Calculated properties

gaseous Mg(NH2)(NEtMe), name: amido(ethylmethylamido)magnesium by G0W0@ωB97X-D3(BJ)//ωB97X-D3(BJ) (remark: not checked against measurements) => binding energy of occupied level 14 (counted from the highest, with levels of like energy grouped) 24.0 eV, binding energy of occupied level 15 (counted from the highest, with levels of like energy grouped) 24.9 eV, binding energy of occupied level 16 (counted from the highest, with levels of like energy grouped) 26.7 eV